Crystal	Space group	System	Theory	Density of states within about 0.2 eV of the Fermi energy [states/eV per atom]
CaAl2Ge2	P-3m1	(11-20) surface, 6.3 Å film	DFT (PBE)	0.275